transition-state theory with Eckart tunneling on PW6B95-D3(BJ)//ωB97X-D3(BJ) predicts that NiCl₂ + SiHCl₃ → NiH(SiCl₃)Cl₂ (gas phase, oxidative addition) (remark: the same calculation in ωB97M-V missed its lab check on rates; in ωB97M-V at 300 °C it's limited by the product's own Gibbs energy, so only an upper bound; a species has a lower, rearranged form; a species has a lower isomer; part of the path wasn't followed, so the barrier may be higher; needs a change of spin, so may be far slower; a far lower saddle may exist; may be far slower at low pressure; a species is a high-lying quintet, not what would really form) has a log10 of the HPL rate coefficient (cm³ molecule⁻¹ s⁻¹) on the triplet PES at 100 °C of -57.1, a log10 of the HPL rate coefficient (cm³ molecule⁻¹ s⁻¹) on the triplet PES at 200 °C of -47.5, a log10 of the HPL rate coefficient (cm³ molecule⁻¹ s⁻¹) on the triplet PES at 300 °C of -41.3 and a log10 of the HPL rate coefficient (cm³ molecule⁻¹ s⁻¹) on the triplet PES at 400 °C of -36.8. transition-state theory with Eckart tunneling on PW6B95-D3(BJ)//ωB97X-D3(BJ) predicts that gas-phase Si(CH₃)₃(N(CH₃)₂) + PH₃ ⟶ CH₃N(CH₃)Si(CH₃)₂PH₂ + CH₄ (remark: the same calculation in ωB97M-V missed its lab check on rates) has a log10 k_HPL at 100 °C (k in cm³/molecule/s) of -50.4, a log10 k_HPL at 200 °C (k in cm³/molecule/s) of -42.8, a log10 k_HPL at 300 °C (k in cm³/molecule/s) of -37.8 and a log10 k_HPL at 400 °C (k in cm³/molecule/s) of -34.2. transition-state theory with Eckart tunneling on r2SCAN-D4//ωB97X-D3(BJ) gives the gas-phase ligand exchange SiH3N(CH3)2 + SiCl(CH3)3 → SiH2ClN(CH3)2 + SiH(CH3)3 (remark: not checked against measurements) a log10 k_HPL at 100 °C (k in cm³/molecule/s) of -36.7, a log10 k_HPL at 200 °C (k in cm³/molecule/s) of -32.2, a log10 k_HPL at 300 °C (k in cm³/molecule/s) of -29.2 and a log10 k_HPL at 400 °C (k in cm³/molecule/s) of -27.1. transition-state theory with Eckart tunneling on ωB97M-V//ωB97X-D3(BJ) gives the gas-phase ligand exchange SiH₂Br₂ + SiH₄ → 2 SiH₃Br (remark: not checked against measurements) a log10 k_HPL at 100 °C (k in cm³/molecule/s) of -37.1, a log10 k_HPL at 200 °C (k in cm³/molecule/s) of -31.9, a log10 k_HPL at 300 °C (k in cm³/molecule/s) of -28.5 and a log10 k_HPL at 400 °C (k in cm³/molecule/s) of -26.1. transition-state theory with Eckart tunneling on CCSD(T)//ωB97X-D3(BJ) predicts that the gas-phase proton-transfer reaction RuCl₄ + HCOOH → Ru(HCOO)Cl₃ + HCl (remark: the same calculation in ωB97M-V missed its lab check on rates; a ground state's spin is unsure; needs a change of spin, so may be far slower; another path, which needs no crossing of spins, may set the rate; its basis overbinds saddles with such heavy atoms, so the barrier is probably too low) has a log10 of the HPL rate coefficient (cm³ molecule⁻¹ s⁻¹) on the triplet PES at 100 °C of -16.7, a log10 of the HPL rate coefficient (cm³ molecule⁻¹ s⁻¹) on the triplet PES at 200 °C of -16.1, a log10 of the HPL rate coefficient (cm³ molecule⁻¹ s⁻¹) on the triplet PES at 300 °C of -15.6 and a log10 of the HPL rate coefficient (cm³ molecule⁻¹ s⁻¹) on the triplet PES at 400 °C of -15.2. transition-state theory with Eckart tunneling on CCSD(T)//ωB97X-D3(BJ) predicts that the gas-phase proton-transfer reaction AlH(CH₃)Cl + H₂ → AlH₂Cl + CH₄ (remark: the same calculation in ωB97M-V missed its lab check on rates) has a log10 k_HPL at 100 °C (k in cm³/molecule/s) of -30.1, a log10 k_HPL at 200 °C (k in cm³/molecule/s) of -26.5, a log10 k_HPL at 300 °C (k in cm³/molecule/s) of -24.1 and a log10 k_HPL at 400 °C (k in cm³/molecule/s) of -22.3. transition-state theory with Eckart tunneling on r2SCAN-D4//ωB97X-D3(BJ) predicts that the gas-phase addition MoOCl4 + H2S → Mo(OH)(SH)Cl4 (remark: not checked against measurements; may be far slower at low pressure) has a log10 k_HPL at 100 °C (k in cm³/molecule/s) of -28.2, a log10 k_HPL at 200 °C (k in cm³/molecule/s) of -25.1, a log10 k_HPL at 300 °C (k in cm³/molecule/s) of -23.1 and a log10 k_HPL at 400 °C (k in cm³/molecule/s) of -21.6. transition-state theory with Eckart tunneling on CCSD(T)//ωB97X-D3(BJ) predicts that the gas-phase protolysis SnCl3I + HI → SnCl2I2 + HCl (remark: the same calculation in ωB97M-V missed its lab check on rates; its basis overbinds saddles with such heavy atoms, so the barrier is probably too low) has a log10 k_HPL at 100 °C (k in cm³/molecule/s) of -24.2, a log10 k_HPL at 200 °C (k in cm³/molecule/s) of -21.9, a log10 k_HPL at 300 °C (k in cm³/molecule/s) of -20.3 and a log10 k_HPL at 400 °C (k in cm³/molecule/s) of -19.2. transition-state theory with Eckart tunneling on ωB97M-V//ωB97X-D3(BJ) gives the gas-phase ligand exchange Ir(acac)(cod) + AlCl3 → Ir(cod)Cl + Al(acac)Cl2 (acac: acetylacetonate, cod: 1,5-cyclooctadiene) (remark: not checked against measurements; a lower saddle may exist; overstated, as the saddle lies below the reactants) a log10 k_HPL at 100 °C (k in cm³/molecule/s) of -12.6, a log10 k_HPL at 200 °C (k in cm³/molecule/s) of -13.2, a log10 k_HPL at 300 °C (k in cm³/molecule/s) of -13.6 and a log10 k_HPL at 400 °C (k in cm³/molecule/s) of -13.8. transition-state theory with Eckart tunneling on r2SCAN-D4//ωB97X-D3(BJ) gives the gas-phase oxidative addition Pt(CH3)2(cod) + HBr → PtH(CH3)2(cod)Br (cod: 1,5-cyclooctadiene) (remark: the same calculation in ωB97M-V missed its lab check on rates; may be far slower at low pressure) a log10 k_HPL at 100 °C (k in cm³/molecule/s) of -21.6, a log10 k_HPL at 200 °C (k in cm³/molecule/s) of -19.9, a log10 k_HPL at 300 °C (k in cm³/molecule/s) of -18.8 and a log10 k_HPL at 400 °C (k in cm³/molecule/s) of -18.0. transition-state theory with Eckart tunneling on PBE0-D3(BJ)//ωB97X-D3(BJ) gives the gas-phase proton-transfer reaction Ga(C₂H₅)I₂ + HI → GaI₃ + C₂H₆ (remark: the same calculation in ωB97M-V missed its lab check on rates) a log10 k_HPL at 100 °C (k in cm³/molecule/s) of -18.4, a log10 k_HPL at 200 °C (k in cm³/molecule/s) of -17.5, a log10 k_HPL at 300 °C (k in cm³/molecule/s) of -16.8 and a log10 k_HPL at 400 °C (k in cm³/molecule/s) of -16.4. transition-state theory with Eckart tunneling on PBE0-D3(BJ)//ωB97X-D3(BJ) gives the gas-phase reaction of Ti(CH₃CH(CH₃)O)4 with N₂H₄ to form Ti(CH₃CH(CH₃)O)3(NH₂NH) and CH₃CH(CH₃)OH (remark: the same calculation in ωB97M-V missed its lab check on rates) a log10 k_HPL at 100 °C (k in cm³/molecule/s) of -20.5, a log10 k_HPL at 200 °C (k in cm³/molecule/s) of -19.4, a log10 k_HPL at 300 °C (k in cm³/molecule/s) of -18.6 and a log10 k_HPL at 400 °C (k in cm³/molecule/s) of -18.1. transition-state theory with Eckart tunneling on ωB97M-V//ωB97X-D3(BJ) predicts that the gas-phase reaction HfCp2Cl2 + SiH(OSiH3)3 → HfHCpCl2 + Si(OSiH3)3(cyclo[CHCHCHCHCH]) (second reactant: a molecular model of a hydride; surface modeled: silica) (remark: not checked against measurements) has a log10 k_HPL at 100 °C (k in cm³/molecule/s) of -40.1, a log10 k_HPL at 200 °C (k in cm³/molecule/s) of -35.2, a log10 k_HPL at 300 °C (k in cm³/molecule/s) of -31.9 and a log10 k_HPL at 400 °C (k in cm³/molecule/s) of -29.6. transition-state theory with Eckart tunneling on PBE0-D3(BJ)//ωB97X-D3(BJ) predicts that the gas-phase proton-transfer reaction PtF₆ + N₂H₄ → Pt(NH₂NH)F₅ + HF (remark: the same calculation in ωB97M-V missed its lab check on rates; in ωB97M-V at 300 °C it's limited by collisions, so only an upper bound; overstated, as the saddle lies below the reactants; strong spin-orbit coupling is left out) has a log10 k_HPL at 100 °C (k in cm³/molecule/s) of -9.4, a log10 k_HPL at 200 °C (k in cm³/molecule/s) of -9.3, a log10 k_HPL at 300 °C (k in cm³/molecule/s) of -9.3 and a log10 k_HPL at 400 °C (k in cm³/molecule/s) of -9.3. transition-state theory with Eckart tunneling on ωB97M-V//ωB97X-D3(BJ) predicts that the gas-phase protolysis RuCl4 + HN(CH3)2 → Ru(N(CH3)2)Cl3 + HCl (remark: this method missed its lab check on rates; a ground state's spin is unsure) has a log10 k_HPL at 100 °C (k in cm³/molecule/s) of -16.3, a log10 k_HPL at 200 °C (k in cm³/molecule/s) of -15.8, a log10 k_HPL at 300 °C (k in cm³/molecule/s) of -15.4 and a log10 k_HPL at 400 °C (k in cm³/molecule/s) of -15.1. transition-state theory with Eckart tunneling on r2SCAN-D4//ωB97X-D3(BJ) gives the gas-phase protolysis TiHCpCl2 + H2 → TiH2CpCl + HCl (remark: the same calculation in ωB97M-V missed its lab check on rates) a log10 k_HPL at 100 °C (k in cm³/molecule/s) of -36.5, a log10 k_HPL at 200 °C (k in cm³/molecule/s) of -31.2, a log10 k_HPL at 300 °C (k in cm³/molecule/s) of -27.7 and a log10 k_HPL at 400 °C (k in cm³/molecule/s) of -25.3. transition-state theory with Eckart tunneling on PBE0-D3(BJ)//ωB97X-D3(BJ) gives the gas-phase proton-transfer reaction Al(C₂H₅)Cl₂ + HCl → AlCl₃ + C₂H₆ (remark: the same calculation in ωB97M-V missed its lab check on rates) a log10 k_HPL at 100 °C (k in cm³/molecule/s) of -13.3, a log10 k_HPL at 200 °C (k in cm³/molecule/s) of -13.3, a log10 k_HPL at 300 °C (k in cm³/molecule/s) of -13.3 and a log10 k_HPL at 400 °C (k in cm³/molecule/s) of -13.2. transition-state theory with Eckart tunneling on PBE0-D3(BJ)//ωB97X-D3(BJ) predicts that the gas-phase proton-transfer reaction ZrCl₄ + CH₃SH → Zr(CH₃S)Cl₃ + HCl (remark: the same calculation in ωB97M-V missed its lab check on rates) has a log10 k_HPL at 100 °C (k in cm³/molecule/s) of -20.2, a log10 k_HPL at 200 °C (k in cm³/molecule/s) of -18.7, a log10 k_HPL at 300 °C (k in cm³/molecule/s) of -17.8 and a log10 k_HPL at 400 °C (k in cm³/molecule/s) of -17.1. transition-state theory with Eckart tunneling on PW6B95-D3(BJ)//ωB97X-D3(BJ) gives the gas-phase protolysis Ti(N(CH3)2)4 + (CH3)2NNH2 → Ti(CH3N(CH3)NH)(N(CH3)2)3 + HN(CH3)2 (remark: the same calculation in ωB97M-V missed its lab check on rates) a log10 k_HPL at 100 °C (k in cm³/molecule/s) of -22.2, a log10 k_HPL at 200 °C (k in cm³/molecule/s) of -21.1, a log10 k_HPL at 300 °C (k in cm³/molecule/s) of -20.3 and a log10 k_HPL at 400 °C (k in cm³/molecule/s) of -19.7. transition-state theory with Eckart tunneling on r2SCAN-D4//ωB97X-D3(BJ) gives the gas-phase ligand exchange PtF6 + SiH3N(CH3)2 → Pt(N(CH3)2)F5 + SiH3F (remark: not checked against measurements; in ωB97M-V at 300 °C it's limited by collisions, so only an upper bound; one step's saddle wasn't found in DFT; needs a change of spin, so may be far slower; overstated, as the saddle lies below the reactants; a path in another spin may be far faster; strong spin-orbit coupling is left out) a log10 of the HPL rate coefficient (cm³ molecule⁻¹ s⁻¹) on the triplet PES at 100 °C of -9.5, a log10 of the HPL rate coefficient (cm³ molecule⁻¹ s⁻¹) on the triplet PES at 200 °C of -9.5, a log10 of the HPL rate coefficient (cm³ molecule⁻¹ s⁻¹) on the triplet PES at 300 °C of -9.5 and a log10 of the HPL rate coefficient (cm³ molecule⁻¹ s⁻¹) on the triplet PES at 400 °C of -9.4. transition-state theory with Eckart tunneling on r2SCAN-D4//ωB97X-D3(BJ) predicts that the gas-phase protolysis TaI5 + HBr → TaBrI4 + HI (remark: the same calculation in ωB97M-V missed its lab check on rates) has a log10 k_HPL at 100 °C (k in cm³/molecule/s) of -14.4, a log10 k_HPL at 200 °C (k in cm³/molecule/s) of -14.2, a log10 k_HPL at 300 °C (k in cm³/molecule/s) of -14.0 and a log10 k_HPL at 400 °C (k in cm³/molecule/s) of -13.8. transition-state theory with Eckart tunneling on ωB97M-V//ωB97X-D3(BJ) predicts that Rh(CH₂CHCH₂)(CO)₂ + GeH₄ → RhH(CH₂CHCH₂)(GeH₃)(CO)₂ (gas phase, oxidative addition) (remark: this method missed its lab check on rates; part of the path wasn't followed, so the barrier may be higher; may be far slower at low pressure) has a log10 k_HPL at 100 °C (k in cm³/molecule/s) of -15.4, a log10 k_HPL at 200 °C (k in cm³/molecule/s) of -15.1, a log10 k_HPL at 300 °C (k in cm³/molecule/s) of -14.8 and a log10 k_HPL at 400 °C (k in cm³/molecule/s) of -14.6. transition-state theory with Eckart tunneling on PBE0-D3(BJ)//ωB97X-D3(BJ) predicts that the gas-phase addition Mo((CH3)3CN)2Cl2 + CH3OH → Mo((CH3)3CNH)((CH3)3CN)(CH3O)Cl2 (remark: not checked against measurements; may be far slower at low pressure) has a log10 k_HPL at 100 °C (k in cm³/molecule/s) of -20.1, a log10 k_HPL at 200 °C (k in cm³/molecule/s) of -19.1, a log10 k_HPL at 300 °C (k in cm³/molecule/s) of -18.4 and a log10 k_HPL at 400 °C (k in cm³/molecule/s) of -17.9. transition-state theory with Eckart tunneling on r2SCAN-D4//ωB97X-D3(BJ) predicts that the gas-phase proton-transfer reaction W(NH₂)₂F₄ + NH₃ → W(NH₂)₃F₃ + HF (remark: the same calculation in ωB97M-V missed its lab check on rates) has a log10 k_HPL at 100 °C (k in cm³/molecule/s) of -24.5, a log10 k_HPL at 200 °C (k in cm³/molecule/s) of -22.3, a log10 k_HPL at 300 °C (k in cm³/molecule/s) of -20.9 and a log10 k_HPL at 400 °C (k in cm³/molecule/s) of -19.9. transition-state theory with Eckart tunneling on PW6B95-D3(BJ)//ωB97X-D3(BJ) gives the gas-phase proton-transfer reaction GeH₄ + CH₃SH → GeH₃SCH₃ + H₂ (remark: the same calculation in ωB97M-V missed its lab check on rates) a log10 k_HPL at 100 °C (k in cm³/molecule/s) of -40.8, a log10 k_HPL at 200 °C (k in cm³/molecule/s) of -35.2, a log10 k_HPL at 300 °C (k in cm³/molecule/s) of -31.3 and a log10 k_HPL at 400 °C (k in cm³/molecule/s) of -28.5. transition-state theory with Eckart tunneling on ωB97M-V//ωB97X-D3(BJ) predicts that the gas-phase abstraction Rh(EtCp)(CO)2 + Br → Rh(cyclo[C(CHCH3)CHCHCHCH])(CO)2 + HBr (remark: not checked against measurements; the pair may be trapped as a complex) has a log10 k_HPL at 100 °C (k in cm³/molecule/s) of -12.7, a log10 k_HPL at 200 °C (k in cm³/molecule/s) of -12.6, a log10 k_HPL at 300 °C (k in cm³/molecule/s) of -12.4 and a log10 k_HPL at 400 °C (k in cm³/molecule/s) of -12.3. transition-state theory with Eckart tunneling on PW6B95-D3(BJ)//ωB97X-D3(BJ) gives the gas-phase protolysis SiH2I2 + H2O2 → SiHI2OOH + H2 (remark: the same calculation in ωB97M-V missed its lab check on rates) a log10 k_HPL at 100 °C (k in cm³/molecule/s) of -32.3, a log10 k_HPL at 200 °C (k in cm³/molecule/s) of -28.6, a log10 k_HPL at 300 °C (k in cm³/molecule/s) of -26.1 and a log10 k_HPL at 400 °C (k in cm³/molecule/s) of -24.3. transition-state theory with Eckart tunneling on PW6B95-D3(BJ)//ωB97X-D3(BJ) gives the gas-phase reaction MoCp2 + Si(OH)(CH3)(OSiH3)2 → MoH(OSi(CH3)(OSiH3)2)Cp2 (second reactant: a molecular model of a silanol beside a methyl; surface modeled: a low-k organosilicate) (remark: not checked against measurements; needs a change of spin, so may be far slower; another path, which needs no crossing of spins, may set the rate) a log10(k_∞/cm³ molecule⁻¹ s⁻¹) at 100 °C on the singlet surface of -18.7, a log10(k_∞/cm³ molecule⁻¹ s⁻¹) at 200 °C on the singlet surface of -18.5, a log10(k_∞/cm³ molecule⁻¹ s⁻¹) at 300 °C on the singlet surface of -18.3 and a log10(k_∞/cm³ molecule⁻¹ s⁻¹) at 400 °C on the singlet surface of -18.1. transition-state theory with Eckart tunneling on PW6B95-D3(BJ)//ωB97X-D3(BJ) predicts that the gas-phase silylation Mo(CH2CHCH2)Cp(CO)2 + SiH2Cl2 → Mo(SiHCl2)Cp(CO)2 + CH3CHCH2 (remark: not checked against measurements; part of the path wasn't followed, so the barrier may be higher) has a log10 k_HPL at 100 °C (k in cm³/molecule/s) of -27.6, a log10 k_HPL at 200 °C (k in cm³/molecule/s) of -24.9, a log10 k_HPL at 300 °C (k in cm³/molecule/s) of -23.1 and a log10 k_HPL at 400 °C (k in cm³/molecule/s) of -21.8. transition-state theory with Eckart tunneling on CCSD(T)//ωB97X-D3(BJ) gives the gas-phase protolysis WHCl5 + H2 → WH2Cl4 + HCl (remark: the same calculation in ωB97M-V missed its lab check on rates; a lower saddle may exist; its basis overbinds saddles with such heavy atoms, so the barrier is probably too low) a log10 k_HPL at 100 °C (k in cm³/molecule/s) of -24.9, a log10 k_HPL at 200 °C (k in cm³/molecule/s) of -22.2, a log10 k_HPL at 300 °C (k in cm³/molecule/s) of -20.4 and a log10 k_HPL at 400 °C (k in cm³/molecule/s) of -19.1. transition-state theory with Eckart tunneling on r2SCAN-D4//ωB97X-D3(BJ) gives the gas-phase protolysis Mo((CH3)3CN)2Cl2 + HI → Mo((CH3)3CN)2ClI + HCl (remark: the same calculation in ωB97M-V missed its lab check on rates) a log10 k_HPL at 100 °C (k in cm³/molecule/s) of -17.0, a log10 k_HPL at 200 °C (k in cm³/molecule/s) of -16.2, a log10 k_HPL at 300 °C (k in cm³/molecule/s) of -15.7 and a log10 k_HPL at 400 °C (k in cm³/molecule/s) of -15.3. transition-state theory with Eckart tunneling on ωB97M-V//ωB97X-D3(BJ) gives the homogeneous gas reaction in which SiHBr₃ and SiH₄ swap ligands to yield SiH₂Br₂ and SiH₃Br (remark: not checked against measurements) a log10 k_HPL at 100 °C (k in cm³/molecule/s) of -39.1, a log10 k_HPL at 200 °C (k in cm³/molecule/s) of -33.5, a log10 k_HPL at 300 °C (k in cm³/molecule/s) of -29.9 and a log10 k_HPL at 400 °C (k in cm³/molecule/s) of -27.3.